Q: What does GGA-PBEsol give for tetragonal HfGeSi₄N₈ (I-4, tetragonal)?
A: The lattice parameter a is 6.738 angstrom, the lattice parameter c is 6.599 angstrom, the volumetric mass density is 5.270 g/cc, the mean NN distance is 1.767 angstrom, the shortest Hf–neighbor distance in the first coordination shell is 1.997 angstrom and the largest Hf–ligand distance in the first coordination shell is 1.997 angstrom.

Task: estimate the GGA-PBEsol result for cubic RbGaO₂ (Fd-3m, cubic).
Answer: lattice parameter a 8.361 angstrom, volumetric mass density 4.255 g/cc, mean NN distance 2.224 angstrom, shortest Rb–neighbor distance in the first coordination shell 3.466 angstrom and largest Rb–ligand distance in the first coordination shell 3.620 angstrom

Q: What does GGA-PBEsol give for CuPt-ordered In₂PAs ((0001) biaxial strain, ε = -2%)?
A: The lattice parameter a is 4.138 angstrom, the lattice parameter c is 20.96 angstrom, the volumetric mass density is 5.379 g/cc, the mean NN distance is 2.548 angstrom, the shortest In–neighbor distance in the first coordination shell is 2.537 angstrom and the largest In–ligand distance in the first coordination shell is 2.620 angstrom.

Q: What does r²SCAN give for cubic PbTiS₃ (Pm-3m, cubic) (under 1.5 GPa)?
A: The lattice parameter a is 4.732 angstrom, the volumetric mass density is 5.503 g/cc, the mean NN distance is 2.562 angstrom, the shortest Pb–neighbor distance in the first coordination shell is 3.346 angstrom, the largest Pb–ligand distance in the first coordination shell is 3.346 angstrom and the volumetric strain is -1.700 %.
Measurements on PbTiS3 (tetragonal) at ambient pressure find a density of 5.6 g/cm³ (experimental density).

Q: What does rev-vdW-DF2 give for monoclinic WMoO₆ (P2₁/m, monoclinic) ((001) biaxial strain, ε = +2%)?
A: The lattice parameter a is 3.917 angstrom, the cell parameter along the b axis is 3.813 angstrom, the lattice parameter c is 13.80 angstrom, the volumetric mass density is 6.056 g/cc, the mean NN distance is 1.792 angstrom and the shortest W–neighbor distance in the first coordination shell is 1.709 angstrom.

Task: estimate the rev-vdW-DF2 result for trigonal SnMoSeTe₃ (P3m1, trigonal).
Answer: lattice parameter a 3.609 angstrom, lattice parameter c 14.45 angstrom, volumetric mass density 6.895 g/cc and mean NN distance 2.820 angstrom

Task: estimate the GGA-PBEsol result for rhombohedral In₂NBr (R3m, rhombohedral) (under 2 GPa).
Answer: lattice parameter a 3.552 angstrom, lattice parameter c 24.30 angstrom, volumetric mass density 6.070 g/cc, mean NN distance 2.496 angstrom, shortest Br–neighbor distance in the first coordination shell 2.842 angstrom and largest Br–ligand distance in the first coordination shell 2.949 angstrom

Q: What does GGA-PBE give for tetragonal ZrTiO₄ (I-4m2, tetragonal) ((001) biaxial strain, ε = -1%)?
A: The lattice parameter a is 3.880 angstrom, the lattice parameter c is 10.40 angstrom, the volumetric mass density is 4.306 g/cc, the mean NN distance is 1.994 angstrom, the shortest Zr–neighbor distance in the first coordination shell is 2.032 angstrom and the largest Zr–ligand distance in the first coordination shell is 2.202 angstrom.
In experiments on unstrained ZrTiO4 (orthorhombic, Pbcn), the density is 5.15 g/cm³ (theoretical density from unit cell).